## RhNiAl2 (space group No. 123), -1.2% equibiaxial strain in (001)
PET-OMat-S (machine-learned potential) results
lowest zone-center optical phonon frequency (negative if imaginary): 145.9 1/cm

## CaBe3O4 (space group No. 190)
r²SCAN results
remark: doubtful: it includes the strain energy of another functional's geometry
ΔHf: -3.00 eV per atom

## TiSi (space group Cmmm), -3% uniaxial strain along [001]
r²SCAN+rVV10 results
density of states within about 0.2 eV of the Fermi energy: 0.525 states/eV per atom
elastic strain energy: 8.969 meV per atom
tension-positive uniaxial stress: -6.282 GPa

## Nb2CSi (space group Pmmn)
GGA-PBE results
density of states within about 0.2 eV of the Fermi energy: 0.594 states/eV per atom

## FePt (space group No. 221)
r²SCAN results
remark: not the ground state
density of states within about 0.2 eV of the Fermi energy: 1.077 states/eV per atom
Fermi-surface average of vF: 3.585 10⁵ m/s
spin polarisation in the vicinity of the Fermi level: -74.14 %
maximum site-projected spin moment: 3.280 Bohr magnetons
expt.: FePt (CuAuI type, P4/mmm): ordered moment = 2.8 μB (for Fe, 300 K, ordered, moment parallel to c, neutron diffraction)

## Pd2Ir2GeSi (space group P-6m2)
GGA-PBEsol results
crystal density: 13.84 g/cc
average nearest-neighbor distance ⟨dNN⟩: 2.516 angstrom
a: 4.179 angstrom
c: 5.537 angstrom
average of the 14 shortest interatomic distances from the Ir site: 2.780 angstrom

## ZrPtS4, nanosheet, uniaxial strain of +0.8% parallel to the shortest primitive vector
PET-OMat-S+D3(BJ) (machine-learned potential) results
elastic strain energy: 0.569 meV per atom
uniaxial stress as force per unit width (positive for tension): 0.667 N/m

## SnGeSi5C5 (space group No. 8), -1% equibiaxial strain in (001)
r²SCAN results
a: 16.54 angstrom
cell parameter along the b axis: 2.940 angstrom
c: 10.18 angstrom
crystal density: 3.277 g/cc
average nearest-neighbor distance ⟨dNN⟩: 1.852 angstrom
shortest center-to-vertex distance in the Si coordination polyhedron: 1.737 angstrom